PaRhPb (F-43m) by r2SCAN -> cell volume per atom 24 Å3/atom